At the r²SCAN+U level, neutral v$_{\mathrm{O}}$ in CaMnSnO$_4$ (Pnma) (μ_O at the O-rich limit) shows a formation energy of 3.63 eV.
At the r2SCAN level, B2 FeCo (Pm$\bar{3}$m) shows a formation energy of the most stable exchange antisite pair of 0.73 eV.
According to HSE06, 3R β-indium(III) selenide has a theoretical smallest direct gap of 0.88 eV. Measurements on it find a smallest direct gap of 1.16 eV (β, in the basal plane, 300 K, E perpendicular to c, absorption).
According to r²SCAN+U, LiCdVO4 (Cmcm) has a bulk modulus of 97 GPa.